DFT results

PBEsol predicts that Cd2Th(11-20) (space group P6/mmm) (12.5 Å slab) has a work function Φ of 3.98 eV.
r²SCAN+D4 predicts that the (001) surface of Mg2Si (space group Pnma) (8.0 Å film) (remark: doubtful: it includes the strain energy of another functional's geometry) has a surface energy γ of 0.84 J/m2.
r2SCAN gives U2SbN2(101) (space group I4/mmm) (3.6 Å slab) a density of states N(E) averaged over approximately E_F ± 0.2 eV of 0.431 states/eV per atom, a spin polarisation near the Fermi level of 75.69 % and a largest single-site spin moment (m_max) of 1.626 Bohr magnetons.
HSE06 predicts that a neutral missing Pt atom (VPt) in a sheet of Pt3MnO8 (36-atom supercell) (remark: not the ground state; doubtful: the run may have ended in a false, metastable or unconverged electronic or spin state) has an ionization potential (IP) of 8.31 eV.
r2SCAN gives Bi4S2SeTe3 (space group Imm2) an average volume per atom of 31.1 Å3/atom.
r2SCAN gives a (110) slab of HgPt (approx. thickness 8 Å, Ag instead of the outermost Hg) a density of states N(E) averaged over approximately E_F ± 0.2 eV of 0.457 states/eV per atom.
HSE06 gives Al replacing Ge (AlGe) (10-fold site) in Ti3HfGe2Si6 (space group C2) (1 in every 6 substituted) a density of states N(E) averaged over approximately E_F ± 0.4 eV of 0.295 states/eV per atom.
EV93 predicts that SnVSe4 (space group C2/m) has a calculated E_gap of 0.00 eV.
BEEF-vdW predicts that Ni6HfGe6 (space group P6/mmm) (remark: doubtful: it includes the strain energy of another functional's geometry) has a formation energy per atom of -0.30 eV/atom.
r2SCAN gives Au4Ag4Hf (space group Cm) a density of states N(E) averaged over approximately E_F ± 0.4 eV of 0.447 states/eV per atom and a mixing enthalpy with respect to I4/mmm HfAu8 and I4/mmm HfAg8 of -68.83 meV per atom.
PET-OMat-S (machine-learned potential) gives Na2CaBr4 (space group C2/m) a formation energy per atom of -1.88 eV/atom.
r2SCAN gives Sb replacing Ir (SbIr) in A15 IrNb3 (Sb doping level: 25%) a lattice parameter along the a axis of 5.183 Å, a mean distance between the dopant and its 12 nearest neighbours of 2.936 Å and a volume change per atom of 1.915 %.